DFT results

At the PBE0-D3(BJ)/SMD//B3LYP-D4 level, the aqueous cleavage of the Ti-N bond of Ti(OH)3-NHTi(OH)3 (a cluster model of the oxidised surface of a nitride of Ti) by HF2⁻ with NH4⁺ (3 extra explicit H2O, [preassociated etchant] = 1 M, via initial coordination of the entering group to the metal) (remark: this method missed its lab check; the change with temperature is unreliable; the metal has fewer neighbors than in many solids, so may react far more easily than its film; the metal may hold too few waters; ωB97M-V's barriers on metals are below measured ones; forms with a further bridge, which can be much lower, were left out) shows a lg(k/s⁻¹) per bond from Eyring theory at 80 °C and c(preassociated etchant) = 1 mol/L of 8.4. According to DLPNO-CCSD(T)/CBS//B3LYP-D4 plus ωB97M-V/SMD solvation, the aqueous oxidation of the Si-Si bond of SiH2-SiH2 in the ring SiH2(SiH2)3 (a cluster model of amorphous silicon) by HO2⁻ (3 further explicit waters, etchant at 1 mol/L, multistep oxidation) (remark: this method missed its lab check; the change with temperature is unreliable) has a decadic logarithm of the Eyring–Polanyi rate per bond in s⁻¹ at 80 °C with etchant at 1 mol dm⁻³ of 7.2. At the PBE0-D3(BJ)/SMD//B3LYP-D4 level, the aqueous cleavage of the Ge-H bond of GeH(GeH3)2-H (a cluster model of germanium) by HF with HCl (3 additional explicit water molecules, 1 M preassociated etchant, direct pathway without adduct formation) (remark: this method missed its lab check; the change with temperature is unreliable; ωB97M-V's barriers for Ge and SiGe are far above those from measured etch rates) shows a lg(k/s⁻¹) per bond from Eyring theory at 80 °C and c(preassociated etchant) = 1 mol/L of -5.9. According to ωB97M-V/C-PCM//B3LYP-D4, Ge–Si bond cleavage in Ge(SiH₃)F₂-SiH₃ (a cluster model of SiGe) by HF₂⁻ in aqueous solution (3 extra explicit H2O, [etchant] = 1 M, associative pathway) (remark: this method missed its lab check; the change with temperature is unreliable; B3LYP-D4 and ωB97M-V disagree, so the saddle may be misplaced; ωB97M-V's barriers for Ge and SiGe are far above those from measured etch rates) has a decadic logarithm of the Eyring–Polanyi rate per bond in s⁻¹ at 80 °C with etchant at 1 mol dm⁻³ of -10.8. At the DLPNO-CCSD(T)/CBS//B3LYP-D4 plus ωB97M-V/SMD solvation level, the aqueous cleavage of the Si-N bond of Si(OH)3-NHSiH3 (a cluster model of silicon nitride) by HCl (3 further explicit waters, etchant at 1 mol/L, its parts already together, associative path) (remark: this method missed its lab check; the change with temperature is unreliable; ωB97M-V's Si-N barriers are far below those from measured etch rates) shows a lg(k/s⁻¹) per bond from Eyring theory at 80 °C and c(preassociated etchant) = 1 mol/L of 5.7. At the DLPNO-CCSD(T)/CBS//B3LYP-D4 plus ωB97M-V/SMD solvation level, the aqueous Si(SiH₃)₂(OH)-H + OH⁻ reaction (Si-H cleavage, Si cluster model) (3 extra explicit H2O, [etchant] = 1 M, associative pathway) (remark: this method missed its lab check; the change with temperature is unreliable) shows a decadic logarithm of the Eyring–Polanyi rate per bond in s⁻¹ at 80 °C with etchant at 1 mol dm⁻³ of 2.6. At the PBE0-D3(BJ)/SMD//B3LYP-D4 level, H₃O⁺-assisted hydrolysis of Sn(OH)₃–OSn(OH)₃ (a cluster mimicking SnO₂) at the Sn–O bond in water (reactants plus 4 explicit H2O, etchant conc. 1 M, hydrolysis route) (remark: this method missed its lab check; the change with temperature is unreliable; the metal has fewer neighbors than in many solids, so may react far more easily than its film; the metal may hold too few waters; ωB97M-V's barriers on metals are below measured ones; forms with a further bridge, which can be much lower, were left out) shows a decadic logarithm of the Eyring–Polanyi rate per bond in s⁻¹ at 80 °C with etchant at 1 mol dm⁻³ of 6.8 and a decadic logarithm of the Eyring–Polanyi rate per bond in s⁻¹ at 160 °C with etchant at 1 mol dm⁻³ of 7.9. At the ωB97M-V/C-PCM//B3LYP-D4 level, Si–N bond cleavage by aqueous HF₂⁻ in the silicon nitride cluster model SiF₃-NHSi(OH)₃ (3 extra explicit H2O, [etchant] = 1 M, associative pathway) (remark: this method missed its lab check; the change with temperature is unreliable; ωB97M-V's Si-N barriers are far below those from measured etch rates) shows a decadic logarithm of the Eyring–Polanyi rate per bond in s⁻¹ at 80 °C with etchant at 1 mol dm⁻³ of 8.3.